Calculations on the band of the symmetric Si-Cl stretch of Cl bonded to Si (mixed with the motion of the slab's own bonds; skeletal bend at Si bonded to three Cl and O; one mode per cell) at the reacting site after the step O-H* + SiCl4 → O-SiCl3* + HCl on amorphous SiO2 with 4.1 OH per nm² (1.5 nm² cell) with rev-vdW-DF2 (remark: such values missed their lab check in r2SCAN+rVV10; one small patch, and a learned potential made the glass; the product may have lower forms; less sure, as it couples to atoms that were held) yield an ω_harm of 434 cm^-1.